Computed values

formula; case; method; remark; length of the F-Si bond to the substrate [angstrom]
Si(100)-(2×1):Cl with Cl–Si–Si–Cl dimers; "F atom (bonded to Si of the surface; 1.4 Å below the adsorbate-free surface's top heavy atom) of reacted SF4 (split into F2S (with no bond to the surface) and 2 × F (on Si)), θ = 0.85 nm⁻²"; r²SCAN+rVV10; other products may be lower; 1.62